compound  space group  system  theory  volume [Å³/atom]
YAl2GaN4  Pm  -  r2SCAN+SOC  12.4
Li6NO5I  F-43m  -  DFT-PBEsol  10.7
ordered Mg0.5Hg0.5Te  Pmn2_1, no. 31  at a pressure of 4 GPa  PET-MAD-S 1.6 (machine-learned potential)  31.7
AlB3N3As  Cm, no. 8  -  DFT-PBEsol  10.4
SnSSe  P3m1  -  rVV10  25.3
NbSe  P-6m2, no. 187  -  rev-vdW-DF2  18.1
SrAu2Ga  R-3m, no. 166  -  HISS  24.1
SrLa2Ag  P4mm  -  PBEsol+D3(BJ)  30.2